Computed values

With GGA-PBEsol, we obtain for a ThCr2Si2-type LaIr2Si2(1 0 0) slab (8.3-Å-thick slab) an average DOS within approximately ±0.2 eV of the Fermi level of 0.438 states/eV per atom.
Calculations on a Hf3 S3 Sb2(10-10) slab in P-62m (6.3-Å-thick slab) with GGA-PBEsol yield an avg. NN distance r_NN of 2.472 Å, a separation of the film's two opposite outermost atomic planes of 4.447 Å and a minimum atomic pair distance r_min of 2.262 Å.
With GGA-PBEsol, we obtain for a bcc Fe(1 1 1) slab in Im-3m (11.3-Å-thick slab) an average DOS within approximately ±0.2 eV of the Fermi level of 1.148 states/eV per atom, a DOS spin polarization near E_F of 19.10 % and a largest local magnetic moment (spin contribution) of 2.741 μB.
Calculations on a PbFCl-type ZrOS(1 0 0) slab (10.7-Å-thick slab) with PBE0 yield a calculated electronic band gap of 3.11 eV.
Calculations on a sheet of Cl3 Y1 in C2/m (2 ML) with PBE+D3(BJ) yield a cleavage energy of 0.16 J/m2.
Calculations on the (001) surface of scheelite-type PbWO4 in I41/a (12.3 Å film) with DFT-LDA yield an IP of 7.67 eV.
With PBE+D3(BJ), we obtain for a sheet of InGaSSe in P3m1 (1 layer) a CBM depth below vacuum of 4.47 eV.
With r²SCAN+D3(BJ), we obtain for an Al1 As1 B2 P2(11-20) slab in P3m1 (7.0-Å-thick slab) an IP of 5.62 eV.